First-principles data

C16H15BrN2S2 (space group P-1) by r2SCAN+rVV10 → average partial charge on carbon by Bader partitioning 0.10 e, average partial charge on hydrogen by Bader partitioning 0.04 e, average partial charge on nitrogen by Bader partitioning -1.28 e, average partial charge on sulfur by Bader partitioning 0.19 e, average partial charge on bromine by Bader partitioning 0.01 e